Simulation summary

IrGa4Al (space group I4/mcm, No. 140) / OFR2 / average DOS within approximately ±0.4 eV of the Fermi level: 0.366 states/eV per atom
Sr2Mg2SiGe (space group P4mm, No. 99) / vdW-DF-cx / average DOS within approximately ±0.4 eV of the Fermi level: 0.142 states/eV per atom
Hf2Ta3Mo3C8 (space group P1, No. 1), neutral V_Ta defect (site 3 of 3), 32-atom cell / GGA-PBEsol (remark: doubtful: the cells may differ in a second way, such as a distortion that only some of them made, so their differences needn't come from the stated change) / average DOS within approximately ±0.4 eV of the Fermi level: 0.291 states/eV per atom
TiNbCo6 (space group P-6m2), neutral Co vacancy (site 1 of 2), 24-atom cell / r²SCAN (remark: doubtful: the average over energy may be far from the value at the Fermi level itself, and can even change the other way) / average DOS within approximately ±0.4 eV of the Fermi level: 0.969 states/eV per atom
Ti5GaSi2 (space group I4/mcm, No. 140), neutral V_Ti defect (11-fold site), 32-atom cell / HSEsol / average DOS within approximately ±0.4 eV of the Fermi level: 0.769 states/eV per atom
ScHf5N5 (space group P-1), S substituting for N (site 1 of 3), 1 in 15 / HSE / average DOS within approximately ±0.4 eV of the Fermi level: 0.271 states/eV per atom
MgIn5Se8 (space group I-4m2, No. 119) / HSE / average DOS within approximately ±0.4 eV of the Fermi level: 0.195 states/eV per atom
Nb3Co8Al (space group P3m1), neutral Co-on-Nb antisite (next to 12 Co and 4 Nb), 36-atom cell / r²SCAN / average DOS within approximately ±0.4 eV of the Fermi level: 1.004 states/eV per atom / near-EF spin polarization: -35.42 % / net spin magnetization integrated over the cell: 40.79 μB / largest atomic spin magnetic moment: 1.826 μB
C15 Laves phase BaPt2, Cu_Pt defect, 1 in 16 / r²SCAN / average DOS within approximately ±0.4 eV of the Fermi level: 0.427 states/eV per atom
Mg14SiSb (space group P-6m2) / GGA-PBEsol / average DOS within approximately ±0.4 eV of the Fermi level: 0.372 states/eV per atom
rhombohedral molybdenum diboride, Se_B defect (site 1 of 2), 1 in 16 / OFR2 / average DOS within approximately ±0.4 eV of the Fermi level: 0.267 states/eV per atom
famatinite Cu3SbS4 (space group I-42m) / SCAN+rVV10 / average DOS within approximately ±0.4 eV of the Fermi level: 0.259 states/eV per atom
Cr3Si-type Mo3Pt, Ni_Mo defect, 1 in 24 / r²SCAN / average DOS within approximately ±0.4 eV of the Fermi level: 0.917 states/eV per atom
Ag3Cu4 (space group I4mm, No. 107), Zn_Cu defect (site 2 of 4), 25% Zn / GGA-PBEsol / average DOS within approximately ±0.4 eV of the Fermi level: 0.292 states/eV per atom
Y2Pd6B (space group P4/mmm), neutral Y vacancy, 36-atom cell / HSE / average DOS within approximately ±0.4 eV of the Fermi level: 0.238 states/eV per atom
Mg4Zn3 (space group R-3, No. 148), Ag_Mg defect (next to 8 Mg and 6 Zn), 1 in 16 / r2SCAN+rVV10+SOC / average DOS within approximately ±0.4 eV of the Fermi level: 0.275 states/eV per atom
Pd9ZnBi2 (space group P4/mmm, No. 123) / r2SCAN+D3(BJ)+SOC / average DOS within approximately ±0.4 eV of the Fermi level: 0.481 states/eV per atom
Fe2Co3Pt5 (space group P4/mmm), Ir substituting for Pt (site 1 of 3), 20% Ir / MS-B86bl / average DOS within approximately ±0.4 eV of the Fermi level: 0.801 states/eV per atom / near-EF spin polarization: -26.99 % / net spin magnetization integrated over the cell: 14.24 μB / largest atomic spin magnetic moment: 3.120 μB
orthorhombic ruthenium diboride, Sn_Ru defect, 1 in 8 / AM05 / average DOS within approximately ±0.4 eV of the Fermi level: 0.323 states/eV per atom
Sr5AgO6 (space group C2/m), neutral Sr interstitial, 36-atom cell / HSE (remark: doubtful: a label or description may not fit the structure that was computed) / average DOS within approximately ±0.4 eV of the Fermi level: 0.171 states/eV per atom
TaW3N4 (space group P-6m2, No. 187), C_N defect (next to 3 Ta and 3 W), 1 in 16 / GGA-PBEsol / average DOS within approximately ±0.4 eV of the Fermi level: 0.414 states/eV per atom
Ag8CuIn5 (space group P3m1, No. 156), Zn_Ag defect (site 6 of 8), 12.5% Zn / OFR2 / average DOS within approximately ±0.4 eV of the Fermi level: 0.328 states/eV per atom
LaCuPdSb2 (space group P4/nmm, No. 129) / HISS / average DOS within approximately ±0.4 eV of the Fermi level: 0.311 states/eV per atom
brownmillerite Ca2MnAlO5 / optPBE-vdW / average DOS within approximately ±0.4 eV of the Fermi level: 0.088 states/eV per atom / near-EF spin polarization: 82.74 % / largest atomic spin magnetic moment: 3.581 μB